{"formula": "In4GaAl2P7", "sg": "R3m", "xc": "DFT-PBEsol", "formation energy [eV/atom]": -0.31}
{"formula": "CdZn3S4", "sg": "P3m1", "xc": "DFT-PBEsol", "formation energy [eV/atom]": -0.74}
{"formula": "ScZnInO4", "sg": "R3m", "xc": "DFT-PBEsol", "formation energy [eV/atom]": -2.20}
{"formula": "HfZrVTe6", "sg": "P3m1", "xc": "optB88-vdW", "remark": "doubtful: it includes the strain energy of another functional's geometry", "formation energy [eV/atom]": -0.64}
{"formula": "W2CrO9", "sg": "Cmmm", "xc": "DFT-r2SCAN", "formation energy [eV/atom]": -1.90}
{"formula": "Li3Ag", "sg": "P63/mmc", "xc": "SevenNet-l3i5 (machine-learned potential)", "formation energy [eV/atom]": -0.16}
{"formula": "MnPdGe4", "sg": "I4/mcm", "xc": "DFT-PBE", "formation energy [eV/atom]": -0.03}
{"formula": "Zn7S4Se3", "sg": "R3m", "case": "43% unlike-species pairs, R3m ordering", "xc": "PET-OMat-S+D3(BJ) (machine-learned potential)", "formation energy [eV/atom]": -0.77}
{"formula": "MoReS2Te2", "sg": "Pm", "xc": "PET-MAD-S 1.6 (machine-learned potential)", "remark": "doubtful: it includes the strain energy of another functional's geometry", "formation energy [eV/atom]": -0.37}
{"formula": "In2YAlN4", "sg": "P1", "xc": "PET-OMat-S+D3(BJ) (machine-learned potential)", "formation energy [eV/atom]": -0.76}
{"formula": "CdSnO2", "sg": "P4mm", "xc": "SevenNet-l3i5 (machine-learned potential)", "remark": "doubtful: it includes the strain energy of another functional's geometry", "formation energy [eV/atom]": -0.99}
{"formula": "NbSnS3Se", "sg": "P3m1", "xc": "DFT (LDA)", "remark": "doubtful: it includes the strain energy of another functional's geometry", "formation energy [eV/atom]": -0.64}
{"formula": "ZnPbS2", "sg": "R-3m", "xc": "DFT (LDA)", "remark": "doubtful: it includes the strain energy of another functional's geometry", "formation energy [eV/atom]": -0.57}
{"formula": "Mg2CdZnO4", "sg": "P4mm", "xc": "DFT-PBEsol", "formation energy [eV/atom]": -1.95}
{"formula": "PbSn", "sg": "Pm-3m", "xc": "PET-OMat-S (machine-learned potential)", "formation energy [eV/atom]": 0.07}
{"formula": "Be2ZnCd3Te6", "sg": "P1", "xc": "SevenNet-0+D3(BJ) (machine-learned potential)", "formation energy [eV/atom]": -0.33}